First-principles data

Within ωB97X-D3(BJ), gaseous Pt(OH)(dmap)⁻ (doublet, anion of: (1-dimethylamino-2-propoxo)(hydroxo)platinum) is found to have a shortest center-to-ligand Pt-O distance of 2.041 angstrom, a maximum Pt–O distance (central atom to ligand) of 2.064 angstrom, a platinum–nitrogen distance of 2.270 angstrom, a smallest N–Pt–O bond angle of 82 °, a widest N–Pt–O angle of 95 ° and a ∠O–Pt–O of 176 °.